Compound  System  Functional  Remark  Co 2p3/2 core-level shift with respect to the substrate line [eV]  Initial-state contribution to the Co 2p3/2 core-level shift relative to the substrate peak [eV]  Co 2p3/2 XPS shift due to final-state effects, measured from the substrate's own peak [eV]
Co(0001) (clean surface)  surface Co atom (bonded to 9 Co, and to Cl of the adsorbate; 0.1 Å above the adsorbate-free surface's top heavy atom; one of 6 alike) beside the adsorbed product of the step TiCl3* → TiCl2* + Cl* (earlier: TiCl4 dissociates at its bond to Cl), coverage = 1.19/nm2  r²SCAN ΔSCF on r²SCAN+rVV10 geometries  its lab check passed, but had no case like this; the product may have lower forms; about the mean of a spin-split line  -0.12  -0.13  0.01